According to r2SCAN+rVV10, Ba5 I4 Pd1 (space group C2/m, No. 12) has a net moment of 0.00 μB per atom.
At the DFT (r2SCAN) level, ScGa2Sn (space group P4/mmm) shows a states at Fermi level with spin-orbit coupling of 0.46 per eV per atom.
According to r2SCAN+rVV10, Mn1 Te4 Ti1 (space group P2/m, No. 10) has a resistivity times mean free path along worst axis of 51.4 ×10⁻¹⁶ Ω m² and a spin polarisation of current of 39 %.
According to r2SCAN+U, Ba2 Ni1 O8 P2 (space group P21/c, No. 14) has a distance to the next valence band of its spin of 0.00 eV.
According to DFT (r2SCAN), Cr2 S2 Se2 Zn1 (space group F-43m, No. 216) has a mean field temperature of 200 K, a Curie Weiss temperature of 61 K, a magnon bandwidth of 50 meV and a fastest magnon speed of 8.6 km/s.
According to DFT (r2SCAN), Al8 Co2 Yb1 (space group Pbam, No. 55) has an elastic constant (C44) of 90.8 GPa, an elastic constant (C55) of 85.0 GPa and an elastic constant (C66) of 70.6 GPa.
At the DFT (r2SCAN) level, Bi1 O6 Pt3 (space group Cmmm, No. 65) shows a computed band gap of 0.00 eV.
At the DFT (r2SCAN) level, ordered RhSb0.5As0.5 (space group Pmn21, No. 31) shows a states at the Fermi level per eV per atom of its element (Rh 4d) of 0.48, a states at the Fermi level per eV per atom of its element (Sb 5s) of 0.054, a states at the Fermi level per eV per atom of its element (Sb 5p) of 0.19, a states at the Fermi level per eV per atom of its element (As 4s) of 0.077 and a states at the Fermi level per eV per atom of its element (As 4p) of 0.20.
At the hybrid DFT (HSE06) level, Cl3 Ho1 Tb1 (space group C2/m, No. 12) (remark: 4f levels left out) shows a computed band gap of 1.25 eV.
At the DFT (r2SCAN) level, Br1 Cu1 Hg1 S1 (space group Pbam, No. 55) shows a mean Bader charge (Cu) of 0.54 e, a mean Bader charge (Hg) of 0.59 e, a mean Bader charge (S) of -0.56 e and a mean Bader charge (Br) of -0.57 e.
At the DFT (r2SCAN) level, B2 Hf2 Ir1 (space group P4/mbm, No. 127) shows a resistivity times mean free path along worst axis of 23.7 ×10⁻¹⁶ Ω m².
According to DFT (r2SCAN), Cr1 Na3 S6 Zr2 (space group C2/m, No. 12) has a field gradient Vzz (Cr) of 7.58 ×10²¹ V/m², a field gradient's asymmetry (Cr) of 0.21, a quadrupole coupling size (Cr) of 27.5 MHz, a highest NQR line (Cr) of 13.8 MHz, a field gradient Vzz (Zr) of -2.77 ×10²¹ V/m² and a field gradient's asymmetry (Zr) of 0.37.
According to DFT (r2SCAN), Cr1 Ni4 Zn3 (space group P4/mmm, No. 123) has a largest spin moment within a sphere of 2.68 μB.
At the r2SCAN+rVV10 level, Ca1 Mg1 Te2 (space group R-3m, No. 166) shows an elastic constant (C11) of 81.9 GPa, an elastic constant (C12) of 27.3 GPa, an elastic constant (C13) of 28.9 GPa, an elastic constant (C33) of 82.5 GPa, an elastic constant (C44) of 30.9 GPa and an elastic constant (C14) of 2.9 GPa.
At the hybrid DFT (HSE06) level, Ge2Ta2O8(SO4) (space group Cc) shows a computed band gap of 5.90 eV.
At the DFT (r2SCAN) level, Ge1 La1 P1 Pd1 (space group P4/nmm, No. 129) shows a volume of 21.5 Å³ per atom.